First-principles data

ZrTe5 (Cm) by r2SCAN + spin-orbit coupling -> spin-splitting energy ΔE (VB) 210 meV, valence-band spin-splitting constant 3.3 eV Å, SOC-induced conduction-band spin splitting 94 meV, spin-splitting coefficient α for conduction electrons 2.1 eV Å
soddyite (U₂SiO₈·2H₂O) by r2SCAN + spin-orbit coupling -> spin-splitting energy ΔE (VB) 0.00 meV, valence-band spin-splitting constant 0.00 eV Å, SOC-induced conduction-band spin splitting 0.00 meV, spin-splitting coefficient α for conduction electrons 0.00 eV Å
tetragonal rubidium calcium chloride (Rb₄Ca₃Cl₁₀) (I4/mmm) by r2SCAN + spin-orbit coupling -> spin-splitting energy ΔE (VB) 0.00 meV, valence-band spin-splitting constant 0.00 eV Å, SOC-induced conduction-band spin splitting 0.00 meV, spin-splitting coefficient α for conduction electrons 0.00 eV Å
monoclinic rubidium sodium cadmium oxide (RbNaCd₃O₄) (Cm) by r2SCAN + spin-orbit coupling -> spin-splitting energy ΔE (VB) 0.00 meV, valence-band spin-splitting constant 0.07 eV Å, SOC-induced conduction-band spin splitting 0.00 meV
Zn3In2S6 (P3m1) by r2SCAN + spin-orbit coupling -> spin-splitting energy ΔE (VB) 0.00 meV, SOC-induced conduction-band spin splitting 0.00 meV, spin-splitting coefficient α for conduction electrons 0.10 eV Å
Na2PbF4 (Fd-3m) by r2SCAN + spin-orbit coupling -> spin-splitting energy ΔE (VB) 0.00 meV, valence-band spin-splitting constant 0.00 eV Å, SOC-induced conduction-band spin splitting 0.00 meV, spin-splitting coefficient α for conduction electrons 0.00 eV Å
monoclinic rubidium potassium titanium oxide (RbKTiO₃) (P2₁/m) by r2SCAN + spin-orbit coupling -> spin-splitting energy ΔE (VB) 0.00 meV, valence-band spin-splitting constant 0.00 eV Å, SOC-induced conduction-band spin splitting 0.00 meV, spin-splitting coefficient α for conduction electrons 0.00 eV Å
Na4UO5 (I4/m) by r2SCAN + spin-orbit coupling -> spin-splitting energy ΔE (VB) 0.00 meV, valence-band spin-splitting constant 0.00 eV Å, SOC-induced conduction-band spin splitting 0.00 meV, spin-splitting coefficient α for conduction electrons 0.00 eV Å
tetragonal MgAs₂O₄ (P4₂/mbc) by r2SCAN + spin-orbit coupling -> spin-splitting energy ΔE (VB) 0.00 meV, valence-band spin-splitting constant 0.00 eV Å, SOC-induced conduction-band spin splitting 0.00 meV, spin-splitting coefficient α for conduction electrons 0.00 eV Å
GeSi3O8 (P3221) by r2SCAN + spin-orbit coupling -> spin-splitting energy ΔE (VB) 0.00 meV, SOC-induced conduction-band spin splitting 0.00 meV
orthorhombic ordered Rb₀.₅Na₂.₅P (Immm) by r2SCAN + spin-orbit coupling -> spin-splitting energy ΔE (VB) 0.00 meV, valence-band spin-splitting constant 0.00 eV Å, SOC-induced conduction-band spin splitting 0.00 meV, spin-splitting coefficient α for conduction electrons 0.00 eV Å
monoclinic Sr₃B₂S₆ (C2/c) by r2SCAN + spin-orbit coupling -> spin-splitting energy ΔE (VB) 0.00 meV, valence-band spin-splitting constant 0.00 eV Å, SOC-induced conduction-band spin splitting 0.00 meV, spin-splitting coefficient α for conduction electrons 0.00 eV Å